r²SCAN gives anilite Cu7S4 a Bader partial charge averaged over Cu sites of 0.48 e and a Bader partial charge averaged over S sites of -0.85 e.